DFT results

When Ga-site Pt in InGaZnO₄ (space group P2/m) (Ga and Zn ordered in rows, charge -1, atom: Zn with 5 O at 1.89 to 2.45 Å, 3.7 Å from the defect) is calculated with HSE06 ΔSCF on r2SCAN geometries (remark: such values missed their lab check, which had only other elements), the ΔE_B(Zn 2p) relative to the perfect crystal is -0.63 eV.